DFT results

Calculations on BiIn₂GaSe₆ (space group No. 146) with GLLB-SC yield a calculated direct band gap of 1.585 eV.

Calculations on Co₃Ag₃Sn₂ (space group No. 99) (under an applied pressure of 10 GPa) with PET-OMat-S (machine-learned potential) yield a mean atomic volume of 14.8 Å3/atom.

With PBE0, we obtain for ordered In₀.₅Al₀.₅Sb (space group No. 115) a calculated energy gap of 1.96 eV.

Calculations on Au2GaSn2Sb (space group P-4m2) with PBEsol yield an E_f of -0.11 eV/atom.